Simulation summary

HSE06 predicts that an AsGaIn≡As• centre near the interface of Al2O3 on As-terminated In0.5Ga0.5As(001) (1.4 Å into the In0.5Ga0.5As from interface 2, the lower As-terminated (001) face of In0.5Ga0.5As against Al2O3, total charge +1, reaction: As-H + H in a bond of the channel → bare As + H2) (remark: one path at one site in one model; the bonds that change differ from those named; an end point may not be fully relaxed; the path dips below its end; the products have a lower arrangement; not checked against measurements) has a product-state energy referenced to the neutral dangling bond alone, gaseous H2 and a hole at the valence band edge of In0.5Ga0.5As of 0.17 eV.